Simulation summary

At the HSE06 hybrid DFT level, MgHg3SeTe3 (Amm2) shows an electron effective mass of 0.03 mₑ.
According to WC, MgB2C2 (Pnnm) (at 15 GPa) has a volume of 8.2 Å³/atom.